Calculated properties

| Compound | Case | Functional | Highest occupied level of the slab (before the step, relative to vacuum) [eV] | Lowest unoccupied level of the slab (before the step, relative to vacuum) [eV] | Change in the cell's outward dipole (at the transition state, from the surface before the step) [e Å] |
|---|---|---|---|---|---|
| hydroxylated α-cristobalite SiO$_{2}$(101) (single silanols, 4.9 OH/nm²) | reaction O-H* + Ti(OMe)4 → O-Ti(OMe)3* + MeOH (first ligand exchange), in-plane supercell area of 1.63 nm² | r2SCAN+rVV10 | -8.31 | -1.60 | 0.27 |